Computed values

harmonic transition-state theory on optB88-vdW//rev-vdW-DF2 run on reaction ZrCp2Cl2* → ZrCpCl2* + (Cp)* on Al-terminated D023-ZrAl3(110) (remark: the same calculation in rev-vdW-DF2 missed its lab check on barriers; DFT didn't follow the whole path) finished: base-10 logarithm of the forward reaction rate constant in s⁻¹ at 200 °C = 1.7, base-10 logarithm of the forward reaction rate constant in s⁻¹ at 300 °C = 3.8, base-10 logarithm of the forward reaction rate constant in s⁻¹ at 400 °C = 5.3, log₁₀(k_−1/s⁻¹), reverse step, per site with θ = 1 for each reacting adsorbate, T = 300 °C = -1.0, log10 of the reactive sticking coefficient at 300 °C = -4.4
HSE06 (relaxed in HSE06) + transition-state theory with r2SCAN prefactors run on H interstitial in amorphous Al-Sn-Zn-O (Al:Sn:Zn = 1:2:4), averaged across sites (remark: a learned potential made the glass; not checked against measurements; in r2SCAN it would probably ionise first at some sites; leaves out hops that are too fast for the theory, which lowers the mean) finished: log10(k/s⁻¹) of the lowest-barrier metal-to-metal H hop at 100 °C, q = -1 = 2.6, log10(k/s⁻¹) of the lowest-barrier metal-to-metal H hop at 250 °C, q = -1 = 5.6, log10(k/s⁻¹) of the lowest-barrier metal-to-metal H hop at 400 °C, q = -1 = 7.2
HSE06 run on alpha-quartz SiO2 (P3221), Mg on Si's site next to interstitial Li, in its lowest form at each charge (remark: not checked against measurements) finished: (0/-1) charge transition level above the VBM = 2.00 eV, pressure coefficient of ε(0/-1) − EV = -3 meV/GPa, d[EC − ε(0/-1)]/dP = 108 meV/GPa
optB86b-vdW on r2SCAN geometries run on RuSi (Pm-3m), Pd on Si's site (remark: not checked against measurements; may not be converged with the cell's size) finished: solution energy of Pd relative to bulk Pd and bulk Si = 1.64 eV